Calculated properties

Within HISS, the (100) surface of ScCoFeGe$_2$ (I$\bar{4}$m2) (7.7 Å thick film) is found to have a theoretical band gap of 0.00 eV.
Within DFT (LDA), the (100) surface of Sc$_2$Ge (P4/nmm) (10.1 Å thick film) is found to have a theoretical band gap of 0.00 eV.